DFT results

Task: estimate the HSE06 hybrid DFT result for Sc7NbB24O48 (P1).
Answer: computed band gap 2.40 eV

Q: What does HSE06 hybrid DFT give for Na2PbO2 (P-1)?
A: The computed band gap is 2.62 eV.

Task: estimate the HSE06 hybrid DFT result for CdO24Pb7Ti8 (Pm-3m).
Answer: computed band gap 2.71 eV

Task: estimate the HSEsol result for CaCd12Mg3Te16 (I-43m).
Answer: computed band gap 1.93 eV